Computed values

crystal  space group  case  functional  result
Ba5Bi2O2  C2/m  -  r²SCAN+rVV10  total magnetic moment per atom 0.00 μB per atom
Ba₂MnTeO₆  Fm3̄m, cubic  -  r²SCAN+U  modulus of rigidity 70 GPa; modulus of elasticity 177 GPa
SrIn₂I₈ (001) surface  I422, tetragonal  -  r²SCAN+rVV10  ionization potential 6.47 eV
Co₂GeP (210) surface  P2₁/c, monoclinic  ISPIN = 1  r2SCAN meta-GGA  work function 4.95 eV
Fe₃Pd₁₃  Amm2, orthorhombic  -  r2SCAN meta-GGA  enthalpy of formation -0.13 eV per atom
VFeCoGa  F4̄3m, cubic  -  r²SCAN+DMFT at 600 K with a fixed double counting, paramagnetic  DMFT bandgap Eg in the PM phase 0.0 eV; DMFT local moment μ_loc (instantaneous) 1.792 μB; long-lived local magnetic moment (DMFT) 0.62 μB
Li₂RhGa  F4̄3m, cubic  -  r2SCAN meta-GGA  modulus of rigidity 38 GPa; modulus of elasticity 100 GPa
CuAs₂O₆  C2/m, monoclinic  -  r²SCAN+U+rVV10  atomic volume 9.8 Å³ per atom
Sc3NiC4  Immm  -  r2SCAN meta-GGA  mass density 4.52 g cm⁻³; E_compound − E_competing phases -11 meV atom⁻¹; cohesive energy Ec 6.43 eV per atom; density of states at the Fermi level 0.21 per eV per atom
Ce2Cu2Hg  Cmmm  -  r2SCAN meta-GGA  enthalpy of formation -0.28 eV per atom
CaAsP₂  P1̄, triclinic  -  r2SCAN meta-GGA  modulus of rigidity 31 GPa; modulus of elasticity 77 GPa
Ag₂CdSiTeS₃  Cm, monoclinic  -  HSE06 hybrid DFT  theoretical lowest direct bandgap 1.71 eV
Mn₃Nb₆O₁₁  P3̄m1, trigonal  -  r²SCAN+U  theoretical lowest direct bandgap 0.97 eV
Sc2OSe2  Pnma  -  r2SCAN meta-GGA  mass density 4.68 g cm⁻³; E_compound − E_competing phases 60 meV atom⁻¹; cohesive energy Ec 5.73 eV per atom
LiVF5·H2O  C2  -  r²SCAN+U  enthalpy of formation -2.46 eV per atom
KAs  P2₁2₁2₁, orthorhombic  -  HSE06 hybrid DFT  theoretical lowest direct bandgap 1.33 eV; theoretical band gap with SOC 1.32 eV
CrAl₃  I4/mmm, tetragonal  ISPIN = 1  r2SCAN meta-GGA  mass density 3.98 g cm⁻³; cohesive energy Ec 3.60 eV per atom; density of states at the Fermi level 1.276 per eV per atom
trichlorotriazine  C2/c, monoclinic  -  r²SCAN+D4  lattice energy 76.6 kJ/mol
BaCdOSe  P6₃mc, hexagonal  -  HSE06 hybrid DFT  theoretical lowest direct bandgap 2.60 eV; theoretical band gap with SOC 2.47 eV
Sr₃OTe₂  C2/c, monoclinic  -  r2SCAN meta-GGA  total magnetic moment per atom 0.00 μB per atom
nickel(II) chromate (010) surface  Cmcm, orthorhombic  -  r2SCAN meta-GGA  surface formation energy 0.77 J/m2
Mn₅Fe₃ (010) surface  Cmmm, orthorhombic  -  r2SCAN meta-GGA  surface formation energy 2.21 J/m2
CuAlGeS4  I-4  -  r2SCAN meta-GGA  compression modulus 51 GPa
Y₃Ni (010) surface  Pnma, orthorhombic  -  r2SCAN meta-GGA  work function 2.91 eV
AgCrO4  P-1  -  r²SCAN+U  mass density 4.39 g cm⁻³; E_compound − E_competing phases 41 meV atom⁻¹
D022 tantalum trialuminide  -  -  the RPA on the bulk modulus (on r²SCAN's orbitals)  B_RPA 132 GPa
C₄H₂ON₃ClF₆  P1̄, triclinic  -  r²SCAN+D4  modulus of rigidity 5 GPa; modulus of elasticity 13 GPa
SrMn7O12  Im-3  (110) surface  r2SCAN meta-GGA  surface formation energy 1.18 J/m2
monoclinic diarsenic triselenide  -  -  an optimally tuned hybrid (PBE-based)  tuned fraction of short-range exact exchange 25.2 %; second central moment of the Wannier function used in the tuning procedure 2.94 Å²
molybdenum diphosphide (111) surface  Cmc2₁, orthorhombic  -  r2SCAN meta-GGA  surface formation energy 1.65 J/m2
silver lead diphosphate  P1̄, triclinic  -  r2SCAN meta-GGA  mass density 5.93 g cm⁻³; E_compound − E_competing phases 4 meV atom⁻¹; cohesive energy Ec 4.68 eV per atom
AgFe₂AlTe₄  I4̄2m, tetragonal  -  r²SCAN+rVV10  mass density 5.43 g cm⁻³; E_compound − E_competing phases 95 meV atom⁻¹; cohesive energy Ec 3.50 eV per atom